When Mg2Cd2HgSe5 (No. 5) is calculated with DFT-r2SCAN, the density is 5.172 g/cm³, the average nearest-neighbor distance is 2.599 Å, the unit cell dimension a is 13.53 Å, the unit-cell edge length b is 6.068 Å, the unit-cell edge length c is 9.574 Å and the conventional-cell β is 134.8 deg. When the (10-10) surface of wurtzite InSb (P63mc) (12.0 Å film) is calculated with DFT-r2SCAN, the E_vac − E_VBM is 4.73 eV. Measurements on InSb (F-43m) find an ionisation energy of 4.77 eV.